clean W(110), reaction HfCp(NMe2)3 → Hf(C5H5)(NMe2)2* + NMe2* (HfCp(NMe2)3 = (cyclopentadienyl)tris(dimethylamido)hafnium) at a full inhibitor layer of thiophene (bound by thiophene → C4H4S*; 2.7 per nm²), 1.48 nm² supercell by r2SCAN+rVV10 (remark: other bonds change too) → Bader charge of the reacting W atom at the transition state 0.45 e, Bader charge of the reacting Hf atom at the transition state 2.31 e, Bader charge of the reacting N atom at the transition state -1.13 e